Calculated properties

Calculations on the reaction O-H* + HfCp(NMe2)3 → O-Hf(C5H5)(NMe2)2* + HNMe2 (HfCp(NMe2)3 = (cyclopentadienyl)tris(dimethylamido)hafnium) at a full inhibitor layer of ethanol (bound by EtOH + OH* → C2H5O* + H2O; 5.9 per nm²) on amorphous HfO₂ surface with an OH density of 6.7 nm⁻² (1.19 nm² cell, gas at 10 Pa) with transition-state theory on rev-vdW-DF2//r²SCAN+rVV10 (remark: not checked against measurements; a surface atom is drawn up, over an unknown barrier; an unconfirmed saddle; one patch of a glass that a learned potential made; with estimated vibrations) yield an Arrhenius activation energy of the reaction from the adsorbed state at 250 °C of 2.41 eV, a common logarithm of the forward reaction rate coefficient (per second, from the adsorbed state) at 250 °C of -15.2, a log10 of the reverse rate constant in s⁻¹ at 250 °C of 10.5 and a log10 of the reactive uptake coefficient at 250 °C of -28.6.
Calculations on the reaction Ru(tmm)(CO)3 → Ru(tmm)(CO)2* + CO* (Ru(tmm)(CO)3 = tricarbonyl(trimethylenemethane)ruthenium) at a full inhibitor layer of C6H6 (bound by C6H6 → C6H6*; 2.5 per nm²), less one molecule per cell, on clean ruthenium (0001) surface (1.57 nm² cell, gas at 10 Pa) with transition-state theory on optB88-vdW//r²SCAN+rVV10 (remark: not checked against measurements; with estimated vibrations) yield an Arrhenius activation energy of the reaction from the adsorbed state at 250 °C of 0.12 eV, a common logarithm of the forward reaction rate coefficient (per second, from the adsorbed state) at 250 °C of 11.9, a log10 of the reverse rate constant in s⁻¹ at 250 °C of 9.1 and a log10 of the forward rate per site in s⁻¹ at 250 °C, ignoring the reverse reaction of 4.2.
Calculations on the reaction O-H* + AlMe2(OiPr) → O-AlMe(OiPr)* + CH4 (AlMe2(OiPr) = isopropoxodimethylaluminium) at a full inhibitor layer of bis(dimethylamino)dimethylsilane (bound by SiMe2(NMe2)2 + H* → SiC4H12N* + C2H7N; 1.8 per nm²), less one molecule per cell, on amorphous Al₂O₃ surface with an OH density of 7.2 nm⁻² (1.11 nm² cell, gas at 10 Pa) with transition-state theory on ωB97M-V//r²SCAN+rVV10 (remark: not checked against measurements; one patch of a glass that a learned potential made; the slab has a lower form; with estimated vibrations) yield an Arrhenius activation energy of the reaction from the adsorbed state at 250 °C of 0.69 eV, a common logarithm of the forward reaction rate coefficient (per second, from the adsorbed state) at 250 °C of 7.3, a log10 of the reverse rate constant in s⁻¹ at 250 °C of -2.2 and a log10 of the reactive uptake coefficient at 250 °C of 0.0.
With transition-state theory on optB88-vdW//r²SCAN+rVV10, we obtain for the reaction O-H* + Ru(PhEt)(Et-chd) → O-Ru(PhEt)(Et-chd·H)* (Ru(PhEt)(Et-chd) = (1-ethyl-1,4-cyclohexadiene)(ethylbenzene)ruthenium) on amorphous TiO₂ surface with an OH density of 4.1 nm⁻² (1.46 nm² cell, gas at 10 Pa) (remark: r2SCAN+rVV10 missed its lab check on sticking probabilities; a higher saddle may lie on the way; a lower path may exist; crowded by its periodic images; one patch of a glass that a learned potential made; the saddle covers only part of the step) an Arrhenius activation energy of the reaction from the adsorbed state at 250 °C of 0.69 eV, a common logarithm of the forward reaction rate coefficient (per second, from the adsorbed state) at 250 °C of 5.2 and a log10 of the forward rate per site in s⁻¹ at 250 °C, ignoring the reverse reaction of 4.1.
With transition-state theory on optB88-vdW//r²SCAN+rVV10, we obtain for the reaction HCOOH → CHO2* + H* (by C-H scission) on bare W(110) (1.13 nm² cell, gas at 10 Pa) (remark: r2SCAN+rVV10 missed its lab check on sticking probabilities) an Arrhenius activation energy of the reaction from the adsorbed state at 250 °C of 0.49 eV, a common logarithm of the forward reaction rate coefficient (per second, from the adsorbed state) at 250 °C of 9.1, a log10 of the reverse rate constant in s⁻¹ at 250 °C of 4.4 and a log10 of the reactive uptake coefficient at 250 °C of 0.0.
Calculations on the reaction N-H* + MoCl5 → N-MoCl4* + HCl at a full inhibitor layer of pinacolborane (bound by HBpin + H* → BC6H12O2* + H2; 1.7 per nm²) on a-Si₃N₄ slab terminated by NH₂ (4.3 nm⁻²) and NH (4.3 nm⁻²) (1.16 nm² cell, gas at 10 Pa) with transition-state theory on r²SCAN+rVV10 (remark: not checked against measurements; its edge-sharing tetrahedra may be unusually reactive; one patch of a glass that a learned potential made; the slab has a lower form; with estimated vibrations) yield an Arrhenius activation energy of the reaction from the adsorbed state at 400 °C of 0.92 eV, a log10 of the prefactor of the reaction from the adsorbed state in s⁻¹ at 400 °C of 11.6, a common logarithm of the forward reaction rate coefficient (per second, from the adsorbed state) at 400 °C of 4.7 and a log10 of the reactive uptake coefficient at 400 °C of -6.0.
With transition-state theory on optB88-vdW//r²SCAN+rVV10, we obtain for the reaction MoO2Cl2 → MoOCl2* + O* at a full inhibitor layer of pyrrole (bound by pyrrole → C4H4N* + ½ H2; 4.6 per nm²) on clean molybdenum (110) surface (1.54 nm² cell, gas at 10 Pa) (remark: not checked against measurements; from a constrained structure, not a true saddle; the adsorbed precursor is ionized, so this holds only at about one per cell; the inhibitors move aside, over an unknown barrier; the top may be a constrained point on the way into the layer; with estimated vibrations) an Arrhenius activation energy of the reaction from the adsorbed state at 400 °C of 0.48 eV, a common logarithm of the forward reaction rate coefficient (per second, from the adsorbed state) at 400 °C of 8.3 and a log10 of the forward rate per site in s⁻¹ at 400 °C, ignoring the reverse reaction of 1.4.
With transition-state theory on rev-vdW-DF2//r²SCAN+rVV10, we obtain for the reaction O-H* + MoOCl4 → O-MoOCl3* + HCl on Cu₂O(100) with bridging OH at an areal density of 5.6/nm², standing in for copper's native oxide (1.43 nm² cell, gas at 10 Pa) (remark: this method missed its lab check on sticking probabilities; a spin crossing wasn't calculated; an electron probably moves on adsorption; with estimated vibrations) an Arrhenius activation energy of the reaction from the adsorbed state at 250 °C of 0.57 eV and a common logarithm of the forward reaction rate coefficient (per second, from the adsorbed state) at 250 °C of 7.0.